With r2SCAN+rVV10, we obtain for the reaction Si-N + HBr → Si-Br + H-N of one molecule with one Si-N bond in hydrogenated silicon nitride glass (SiN:H, H atomic fraction 20%) represented by Si44N62H26 (at one 1.79 Å bond picked for a low product and as typical, with the attacked Si bonded to 1 H and 3 N, and the leaving N to 1 H and 2 Si at angles of 109° and 136° to the bond) (remark: this method missed its lab check on reaction energies; the glass is a bond-switching model; the molecule falls apart with no barrier; includes a lasting rearrangement of the glass) a ΔGr (T = 25 °C, pi = 1 bar for every gas) of -0.63 eV, a ΔGr (T = 400 °C, pi = 1 bar for every gas) of -0.05 eV and a ΔGr (T = 900 °C, pi = 1 bar for every gas) of 0.70 eV.
Calculations on the reaction Si-Si + NH3 → Si-NH2 + H-Si of one molecule with one Si-Si bond in hydrogenated amorphous silicon, with 10% H (modelled as H12Si108) (at one 2.45 Å bond picked for a low product, with the attacked Si bonded to 1 H and 3 Si, and the leaving Si to 4 Si at angles of 109°, 119° and 122° to the bond) with r2SCAN+rVV10 (remark: this method missed its lab check on reaction energies; a learned potential made the glass; some cells of the glass have a lower form; the energy may include a settling of the glass) yield a ΔGr (T = 25 °C, pi = 1 bar for every gas) of -1.25 eV, a ΔGr (T = 400 °C, pi = 1 bar for every gas) of -0.68 eV and a ΔGr (T = 900 °C, pi = 1 bar for every gas) of 0.02 eV.
Calculations on the reaction Ti-O + H2O → Ti-OH + H-O of one molecule with one Ti-O bond in TiO2 in the amorphous state (scission of a representative 1.77 Å bond, with 6 O around the attacked titanium and 2 Ti subtending 155° at the leaving oxygen) with r2SCAN+rVV10 (remark: this method missed its lab check on reaction energies; a learned potential made the glass; other bonds change too; the search is unsure in glasses with a metal; the attacked bond doesn't fully break) yield a ΔGr (T = 25 °C, pi = 1 bar for every gas) of 1.00 eV, a ΔGr (T = 400 °C, pi = 1 bar for every gas) of 1.66 eV and a ΔGr (T = 900 °C, pi = 1 bar for every gas) of 2.49 eV.
With r2SCAN+rVV10, we obtain for the reaction C=C + HF → C(F)-CH of one molecule with one C=C bond in hydrogenated amorphous carbon (a-C:H) with 36% H (modelled as C96H54) (at one 1.35 Å bond picked as typical, with the attacked C bonded to 3 C, and the double bond's other C to 1 H and 2 C at angles of 120° and 124° to the bond) (remark: this method missed its lab check on reaction energies; the glass is a bond-switching model) a ΔGr (T = 25 °C, pi = 1 bar for every gas) of 0.43 eV, a ΔGr (T = 400 °C, pi = 1 bar for every gas) of 1.05 eV and a ΔGr (T = 900 °C, pi = 1 bar for every gas) of 1.87 eV.
With r2SCAN+rVV10, we obtain for the reaction Si-O + HBr → Si-Br + H-O of one molecule with one Si-O bond in organosilica glass (SiCOH) with equimolar CH3 and Si (model composition Si22C22O33H66) (attack on Si bonded to 3 O and 1 C, cleaving one typical 1.63 Å bond to O that bridges 2 Si at 130°) (remark: this method missed its lab check on reaction energies; the glass is a bond-switching model) a ΔGr (T = 25 °C, pi = 1 bar for every gas) of 0.97 eV, a ΔGr (T = 400 °C, pi = 1 bar for every gas) of 1.53 eV and a ΔGr (T = 900 °C, pi = 1 bar for every gas) of 2.23 eV.
With r2SCAN+rVV10, we obtain for the reaction Si-O + H2O → Si-OH + H-O of one molecule with one Si-O bond in MgSiO3 in the amorphous state (at a 1.62 Å scissile bond chosen as representative, where the attacked silicon has 4 O ligands and the leaving oxygen binds 1 Si and 2 Mg at 98° and 130° to the bond) (remark: this method missed its lab check on reaction energies; a learned potential made the glass; other bonds change too; the search is unsure in glasses with a metal; the attacked bond doesn't fully break) a ΔGr (T = 25 °C, pi = 1 bar for every gas) of 0.93 eV, a ΔGr (T = 400 °C, pi = 1 bar for every gas) of 1.60 eV and a ΔGr (T = 900 °C, pi = 1 bar for every gas) of 2.46 eV.
Calculations on the reaction Si-N + NH3 → Si-NH2 + H-N of one molecule with one Si-N bond in hydrogenated amorphous silicon carbonitride (a-SiCN:H, 21 at.% H, Si46N32C26H28 cell) (cleavage of one typical 1.86 Å bond between the attacked Si (bonded to 2 N, 2 C) and N (bonded to 3 Si, at 117° and 128° to the cleaved bond)) with r2SCAN+rVV10 (remark: this method missed its lab check on reaction energies; the glass is a bond-switching model; other bonds change too; this glass's gap and easiest reactions may be those of defects; counted from a lower form of the glass) yield a ΔGr (T = 25 °C, pi = 1 bar for every gas) of 1.78 eV, a ΔGr (T = 400 °C, pi = 1 bar for every gas) of 2.46 eV and a ΔGr (T = 900 °C, pi = 1 bar for every gas) of 3.34 eV.
Calculations on the reaction Ta-N + HF → Ta-F + H-N of one molecule with one Ta-N bond in Ta3N5 in the amorphous state (one representative bond of length 2.16 Å between the attacked Ta (bound to 7 N) and the departing N (bound to 4 Ta, at 101°, 102° and 138° to the bond)) with r2SCAN+rVV10 (remark: this method missed its lab check on reaction energies; a learned potential made the glass; other bonds change too; the search is unsure in glasses with a metal; the molecule falls apart with no barrier; the search may have missed a lower form) yield a ΔGr (T = 25 °C, pi = 1 bar for every gas) of 0.98 eV, a ΔGr (T = 400 °C, pi = 1 bar for every gas) of 1.57 eV and a ΔGr (T = 900 °C, pi = 1 bar for every gas) of 2.33 eV.